Simulation summary

## SrCdGeS$_4$ (Ama2)
r2SCAN+rVV10 results
total magnetic moment per atom: 0.00 μB/atom

## NdMnGe (P4/nmm)
r²SCAN results
remark: 4f moments left out
total magnetic moment per atom: 0.00 μB/atom

## NiPt3 (R-3m)
r²SCAN results
total magnetic moment per atom: 0.00 μB/atom

## NbSn3 (P42/mnm)
PBEsol results
total magnetic moment per atom: 0.00 μB/atom

## Ta$_2$NbTe$_2$ (I4/mmm)
r2SCAN+rVV10 results
total magnetic moment per atom: 0.00 μB/atom

## Mg$_5$Sc$_2$O$_8$ (Immm)
r²SCAN results
total magnetic moment per atom: 0.00 μB/atom

## Ca2PbSn(SO4)6 (R3)
r2SCANh results
total magnetic moment per atom: 0.00 μB/atom

## MoZn$_2$Al$_5$ (P3)
r²SCAN results
total magnetic moment per atom: 0.00 μB/atom

## Ba5Hf4TaN10 (P4/n)
r2SCAN+rVV10 results
total magnetic moment per atom: 0.00 μB/atom

## NaBaSnTaO6 (P42/mmc)
HSE06 results
total magnetic moment per atom: 0.00 μB/atom

## Lu$_5$ScAl$_6$O$_{18}$ (Pmc2$_1$)
r²SCAN results
total magnetic moment per atom: 0.00 μB/atom

## Ca2IrCu (R3m)
r2SCAN+rVV10 results
total magnetic moment per atom: 0.00 μB/atom

## Sr$_8$Ti$_7$O$_{20}$(O$_2$)$_2$ (Aea2)
r2SCAN+U results
total magnetic moment per atom: 0.00 μB/atom

## ScPtP (F$\bar{4}$3m)
r²SCAN results
total magnetic moment per atom: 0.00 μB/atom

## silver subfluoride (Ag$_2$F) (P$\bar{3}$m1)
r²SCAN results
total magnetic moment per atom: 0.00 μB/atom

## BaSr$_2$TiO$_5$ (P4/ncc)
r2SCAN+U results
total magnetic moment per atom: 0.00 μB/atom